First-principles data

## Mg$_{5}$Pd$_{4}$Pt [P4/mmm], shear strain of +3.38% between the [100] and [001] directions
DFT-r2SCAN results
energy relative to the unstrained cell: 4.236 meV/atom
shear stress: 2.565 GPa

## AlAgF$_{6}$ [R$\bar{3}$], under uniaxial strain of -3% in the [0001] direction, other dimensions fixed
AM05 results
energy relative to the unstrained cell: 2.922 meV/atom
uniaxial stress, positive in tension: -2.708 GPa

## Sc$_{5}$InN$_{6}$ [P4/mmm], -2% equibiaxial strain in (001)
PET-MAD-S 1.6 (machine-learned potential) results
energy relative to the unstrained cell: 13.25 meV/atom
mean in-plane stress, positive in tension: -9.740 GPa

## calcium orthostannate (Ca$_{2}$SnO$_{4}$) [Pbam], +1% equibiaxial strain in (100)
DFT-r2SCAN results
energy relative to the unstrained cell: 1.969 meV/atom
mean in-plane stress, positive in tension: 2.651 GPa

## MgHg$_{3}$Se$_{4}$ [Pc], [001] axis strained uniaxially by -1%
BEEF-vdW results
energy relative to the unstrained cell: 0.306 meV/atom
uniaxial stress, positive in tension: -0.327 GPa

## In$_{3}$GaSe$_{3}$S [R3m], shear strain of +2.4% between the [11$\bar{2}$0] and [0001] directions
SevenNet-l3i5+D3(BJ) (machine-learned potential) results
energy relative to the unstrained cell: 0.354 meV/atom
shear stress: 0.169 GPa

## lead zirconate (PbZrO$_{3}$) [Amm2], [001] axis strained uniaxially by -0.75%
CHGNet 0.3.0+D3(BJ) (machine-learned potential) results
energy relative to the unstrained cell: 0.229 meV/atom
uniaxial stress, positive in tension: -0.647 GPa

## chalcopyrite zinc germanium arsenide, +3% equibiaxial strain in (100)
DFT-PBEsol results
energy relative to the unstrained cell: 11.53 meV/atom
mean in-plane stress, positive in tension: 2.823 GPa

## MgTaCu$_{4}$ [F$\bar{4}$3m], +1.5% biaxial (001) strain at constant perpendicular cell length
PET-MAD-S 1.6 (machine-learned potential) results
energy relative to the unstrained cell: 5.533 meV/atom
mean in-plane stress, positive in tension: 4.243 GPa

## AlGa$_{3}$Te$_{3}$Se [Cm], +0.5% equibiaxial strain in (001)
rev-vdW-DF2 results
energy relative to the unstrained cell: 0.324 meV/atom
mean in-plane stress, positive in tension: 0.421 GPa

## FeCoPd$_{6}$ [P4/mmm], -2.25% biaxial (001) strain at constant perpendicular cell length
DFT-PBEsol results
energy relative to the unstrained cell: 20.39 meV/atom
mean in-plane stress, positive in tension: -11.15 GPa

## TiHf2NbO8 [Cm], +1.2% uniaxial strain along [001]
DFT-r2SCAN results
energy relative to the unstrained cell: 1.377 meV/atom
uniaxial stress, positive in tension: 2.978 GPa